Calculated properties

Task: estimate the r2SCAN+rVV10//rev-vdW-DF2 result for HiPr-amd adsorbed on Si-terminated CoSi2(111) (HiPr-amd: N,N'-diisopropylacetamidine) (remark: the same calculation in rev-vdW-DF2 missed its lab check).
Answer: binding energy to the surface (negative if bound) -1.76 eV and formation energy relative to CH4(g), NH3(g) and H2(g) 5.84 eV

Q: What does rev-vdW-DF2 give for benzaldehyde adsorbed on Ru(0001), with a quarter layer of O in hcp hollows (2×2) (molecularly adsorbed at 0.99 per nm²) (remark: not checked against measurements; a bond of the surface opens)?
A: The ΔE_ads (negative means binding) is -1.62 eV.

Task: estimate the rev-vdW-DF2//r2SCAN+rVV10 result for InMe3 adsorbed on bare rutile TiO2(110) (molecularly adsorbed at 0.87 per nm²) (remark: not checked against measurements; depends on the slab's thickness; at best metastable, as a reacted form is lower in r2SCAN+rVV10).
Answer: ΔE_ads (negative means binding) -0.79 eV

Q: What does rev-vdW-DF2 give for the SiCl4/NiAl(110) adsorption system with a bare substrate (molecularly adsorbed at 1.08 per nm²) (remark: the same calculation in r2SCAN+rVV10 missed its lab check; at best metastable, as a reacted form is lower in r2SCAN+rVV10)?
A: The ΔE_ads (negative means binding) is -0.35 eV.